Computed values

Calculations on AlBr2* → AlBr* + Br* on W(110) with harmonic transition-state theory on RPBE//rev-vdW-DF2 (remark: the barrier may be far too high, as the path may not begin at the reactant's lowest pose; the path may not begin at the reactant's pose; the saddle is mainly another motion than the bond's breaking) yield a log10 of the backward rate constant in s⁻¹ (300 °C, per site at unit coverages) of 3.6.